First-principles data

| Compound | Symmetry | Theory | Remark | Formation enthalpy [eV atom⁻¹] |
|---|---|---|---|---|
| Ba6AlPbSb | No. 174 | PBEsol | - | -0.53 |
| YCrPt6 | No. 123 | HSE06 | doubtful: it includes the strain energy of another functional's geometry | -0.71 |